[SevenNet-l3i5 (machine-learned potential)] BaPtSn3 (Fmm2): Hill-averaged shear modulus G_H = 14.31 GPa, aggregate Young's modulus Y (VRH) = 40.03 GPa, C11 = 82.90 GPa, C12 = 51.99 GPa, C13 = 58.60 GPa, C33 = 92.68 GPa